| crystal | symmetry | case | method | remark | result | experiment |
|---|---|---|---|---|---|---|
| C<sub>10</sub>H<sub>8</sub>Cl<sub>2</sub>AgI<sub>2</sub>N<sub>2</sub> | P-1, #2 | -3.6% biaxial (001) strain at constant perpendicular cell length | r2SCAN+D3(BJ)-ATM | - | DOS within ~0.4 eV of E<sub>F</sub> 0.109 states/eV per atom; strain energy 4.018 meV per atom; mean in-plane stress (negative in compression) -1.502 GPa | - |
| HfVNi<sub>4</sub> | Pmmn, #59 | at the lattice parameters of VMoNi<sub>4</sub> | DFT-LDA | - | DOS within ~0.4 eV of E<sub>F</sub> 0.795 states/eV per atom | - |
| Ti<sub>2</sub>WMoCo<sub>8</sub> | P3m1, #156 | under an applied pressure of 1.5 GPa | DFT (PBEsol) | - | DOS within ~0.4 eV of E<sub>F</sub> 1.423 states/eV per atom; DOS spin polarization near E<sub>F</sub> -11.59 %; largest on-site spin moment 0.755 μ_B | - |
| FeAlGe | Pnma, #62 | - | AM05 | - | DOS within ~0.4 eV of E<sub>F</sub> 0.323 states/eV per atom; DOS spin polarization near E<sub>F</sub> 18.24 %; largest on-site spin moment 1.120 μ_B | - |
| IrGe4 | P3121 | - | r2SCAN meta-GGA | doubtful: the average over energy may be far from the value at the Fermi level itself, and can even change the other way | DOS within ~0.4 eV of E<sub>F</sub> 0.208 states/eV per atom | - |
| Sn<sub>4</sub>Zn<sub>4</sub>Te<sub>3</sub>Se<sub>5</sub> | Cmm2, #35 | - | DFT-LDA | - | DOS within ~0.4 eV of E<sub>F</sub> 0.122 states/eV per atom | - |
| Hf<sub>8</sub>NiCo<sub>3</sub> | P4/mmm, #123 | +0.75% isotropic strain within the (001) plane | DFT (PBEsol) | - | DOS within ~0.4 eV of E<sub>F</sub> 1.026 states/eV per atom; DOS spin polarization near E<sub>F</sub> -8.88 %; largest on-site spin moment 0.549 μ_B; strain energy 1.275 meV per atom; mean in-plane stress (negative in compression) 1.647 GPa | - |
| Ru6Ga5P | Immm | - | r2SCAN meta-GGA | - | DOS within ~0.4 eV of E<sub>F</sub> 0.619 states/eV per atom | - |
| Fe5CoRh2 | P4/mmm | - | vdW-DF2 | - | DOS within ~0.4 eV of E<sub>F</sub> 0.956 states/eV per atom; DOS spin polarization near E<sub>F</sub> -42.45 %; largest on-site spin moment 2.783 μ_B | - |
| Zr<sub>4</sub>NO | I4<sub>1</sub>md, #109 | -1% axial strain in the [001] direction | TPSS | doubtful: the average over energy may be far from the value at the Fermi level itself, and can even change the other way | DOS within ~0.4 eV of E<sub>F</sub> 0.497 states/eV per atom | - |
| NbRh | Pmma, #51 | - | HSEsol | - | DOS within ~0.4 eV of E<sub>F</sub> 0.688 states/eV per atom | - |
| L10 NiFe | P4/mmm, #123 | - | LAK | not the ground state; doubtful: it relaxed to a cell whose proportions differ from the given one's by over 8% | DOS within ~0.4 eV of E<sub>F</sub> 0.888 states/eV per atom; largest on-site spin moment 3.321 μ_B | Fe0.5Ni0.5 (alloy, Fm-3m): ordered moment 2.54 μB (single crystal, for Fe, 300 K, disordered, neutron scattering) |
| Pb2S3 | P21/c | - | optB88-vdW | - | DOS within ~0.4 eV of E<sub>F</sub> 0.280 states/eV per atom | - |
| BaSnCuSe3 | P21/m | - | r2SCAN meta-GGA | - | DOS within ~0.4 eV of E<sub>F</sub> 0.439 states/eV per atom | - |
| Ag<sub>3</sub>GeS<sub>4</sub> | Pmn2<sub>1</sub>, #31 | +2% axial strain in the [001] direction | LDA+SOC | - | DOS within ~0.4 eV of E<sub>F</sub> 0.579 states/eV per atom | - |
| LaCo<sub>4</sub>B | P6/mmm, #191 | spin-polarized, FM | r2SCAN meta-GGA | - | DOS within ~0.4 eV of E<sub>F</sub> 0.866 states/eV per atom; DOS spin polarization near E<sub>F</sub> -61.93 %; largest on-site spin moment 1.854 μ_B | - |